isolated Mg⁰–Cr⁰ atom pair, classical trajectories on the repulsive branch of the lowest potential curve found, Mg impinging on stationary Cr, laboratory impact energy by scalar-relativistic r²SCAN (remark: not checked against measurements) → nuclear stopping cross section (at 147 eV) 192 eV Å², nuclear stopping cross section (at 440 eV) 314 eV Å², nuclear stopping cross section (at 1467 eV) 469 eV Å², nuclear stopping cross section (at 4402 eV) 638 eV Å²
isolated Ni⁰–Cu⁰ atom pair, classical trajectories on the repulsive branch of the lowest potential curve found, Cu impinging on stationary Ni, laboratory impact energy by scalar-relativistic r²SCAN (remark: not checked against measurements) → nuclear stopping cross section (at 208 eV) 348 eV Å², nuclear stopping cross section (at 625 eV) 657 eV Å², nuclear stopping cross section (at 2083 eV) 1150 eV Å², nuclear stopping cross section (at 6248 eV) 1810 eV Å²
an isolated pair of neutral Zn and Cd atoms, lowest electronic state found, classical scattering by the repulsive part of the potential, Zn striking Cd at rest, by laboratory energy by scalar-relativistic r²SCAN (remark: not checked against measurements) → nuclear stopping cross section (at 158 eV) 326 eV Å², nuclear stopping cross section (at 474 eV) 620 eV Å², nuclear stopping cross section (at 1582 eV) 1110 eV Å², nuclear stopping cross section (at 4745 eV) 1780 eV Å²
isolated P⁰–Br⁰ atom pair, classical trajectories on the repulsive branch of the lowest potential curve found, Br impinging on stationary P, laboratory impact energy by scalar-relativistic r²SCAN (remark: not checked against measurements) → nuclear stopping cross section (at 358 eV) 541 eV Å², nuclear stopping cross section (at 1074 eV) 926 eV Å², nuclear stopping cross section (at 3580 eV) 1510 eV Å², nuclear stopping cross section (at 10739 eV) 2120 eV Å²
an isolated pair of neutral O and Hg atoms, lowest electronic state found, classical scattering by the repulsive part of the potential, Hg striking O at rest, by laboratory energy by scalar-relativistic r²SCAN (remark: not checked against measurements) → nuclear stopping cross section (at 1354 eV) 578 eV Å², nuclear stopping cross section (at 4061 eV) 1060 eV Å², nuclear stopping cross section (at 13538 eV) 1840 eV Å², nuclear stopping cross section (at 40613 eV) 2670 eV Å²
isolated Be⁰–Mo⁰ atom pair, classical trajectories on the repulsive branch of the lowest potential curve found, Mo impinging on stationary Be, laboratory impact energy by scalar-relativistic r²SCAN (remark: not checked against measurements) → nuclear stopping cross section (at 1165 eV) 404 eV Å², nuclear stopping cross section (at 3494 eV) 658 eV Å², nuclear stopping cross section (at 11647 eV) 972 eV Å², nuclear stopping cross section (at 34940 eV) 1190 eV Å²
isolated V⁰–Rh⁰ atom pair, classical trajectories on the repulsive branch of the lowest potential curve found, V impinging on stationary Rh, laboratory impact energy by scalar-relativistic r²SCAN (remark: not checked against measurements) → nuclear stopping cross section (at 150 eV) 241 eV Å², nuclear stopping cross section (at 449 eV) 470 eV Å², nuclear stopping cross section (at 1495 eV) 897 eV Å², nuclear stopping cross section (at 4485 eV) 1400 eV Å²
an isolated pair of neutral Rb and Ru atoms, lowest electronic state found, classical scattering by the repulsive part of the potential, Ru striking Rb at rest, by laboratory energy by scalar-relativistic r²SCAN (remark: not checked against measurements) → nuclear stopping cross section (at 218 eV) 506 eV Å², nuclear stopping cross section (at 655 eV) 981 eV Å², nuclear stopping cross section (at 2183 eV) 1820 eV Å², nuclear stopping cross section (at 6548 eV) 2840 eV Å²
isolated C⁰–Hg⁰ atom pair, classical trajectories on the repulsive branch of the lowest potential curve found, Hg impinging on stationary C, laboratory impact energy by scalar-relativistic r²SCAN (remark: not checked against measurements) → nuclear stopping cross section (at 1770 eV) 536 eV Å², nuclear stopping cross section (at 5310 eV) 960 eV Å², nuclear stopping cross section (at 17701 eV) 1620 eV Å², nuclear stopping cross section (at 53102 eV) 2250 eV Å²
an isolated pair of neutral Co and Hg atoms, lowest electronic state found, classical scattering by the repulsive part of the potential, Hg striking Co at rest, by laboratory energy by scalar-relativistic r²SCAN (remark: not checked against measurements) → nuclear stopping cross section (at 440 eV) 714 eV Å², nuclear stopping cross section (at 1321 eV) 1350 eV Å², nuclear stopping cross section (at 4404 eV) 2520 eV Å², nuclear stopping cross section (at 13211 eV) 4240 eV Å²
an isolated pair of neutral Sc and Ru atoms, lowest electronic state found, classical scattering by the repulsive part of the potential, Ru striking Sc at rest, by laboratory energy by scalar-relativistic r²SCAN (remark: not checked against measurements) → nuclear stopping cross section (at 325 eV) 500 eV Å², nuclear stopping cross section (at 974 eV) 980 eV Å², nuclear stopping cross section (at 3248 eV) 1840 eV Å², nuclear stopping cross section (at 9745 eV) 2780 eV Å²
isolated B⁰–O⁰ atom pair, classical trajectories on the repulsive branch of the lowest potential curve found, B impinging on stationary O, laboratory impact energy by scalar-relativistic r²SCAN (remark: not checked against measurements) → nuclear stopping cross section (at 168 eV) 91.1 eV Å², nuclear stopping cross section (at 503 eV) 136 eV Å², nuclear stopping cross section (at 1676 eV) 157 eV Å², nuclear stopping cross section (at 5027 eV) 152 eV Å²